Calculated properties

With rVV10, we obtain for Y₂H₂SeS₃ (Pm) a mean atomic volume of 22 Å^3/atom.
With hybrid DFT (HSE06), we obtain for CaRuAl2 (P4/mmm) (on the lattice of CaRuGa2) a theoretical bandgap energy of 0.0 eV.
Calculations on B₂PAs (P-4m2) with SOGGA11 (remark: doubtful) yield an εs of 10.
Calculations on Mn₂CaP₂ (P-3m1) with hybrid DFT (HSE06) (remark: doubtful) yield a lowest zone-centre optic mode frequency (negative when imaginary) of 125.2 1/cm.
With DFT-PBEsol, we obtain for Nb₃VC₂N₂ (P3m1) (remark: without LO-TO splitting) a highest-frequency Γ mode without LO–TO splitting of 696 1/cm.
With DFT-PBEsol, we obtain for TiBaF₆ (R-3m) (+1.2% uniaxial strain along [11-20]) a relative permittivity εr (electronic contribution, averaged over directions) of 2.685 and an isotropically averaged refractive index n(λ → ∞) of 1.639.
Calculations on LaHS2 (P21/m) (-3% uniaxial strain along [100]) with HISS yield a theoretical bandgap energy of 3.7 eV.
Calculations on Mg2SeTe (P3m1) (+6.75% shear strain between [0001] and [1-100]) with DFT-PBEsol yield a theoretical smallest direct gap of 1.672 eV.
Calculations on MgRh₃Ca₂ (R-3m) with hybrid DFT (HSE06) yield a lowest zone-centre optic mode frequency (negative when imaginary) of 64.91 1/cm.
Calculations on Lu₃LaN₂Se₂F₂ (Cm) (+1% biaxial strain in the (010) plane) with DFT-PBEsol yield an εs of 16.
With hybrid DFT (HSE06), we obtain for GaMgTlI₂Br₄ (C2) (on the lattice of TlMgInI2Br4) a theoretical smallest direct gap of 2.805 eV.
Calculations on Ru₃WN₄ (Cmm2) with DFT-PBEsol yield an E_form of 0.3 eV/atom.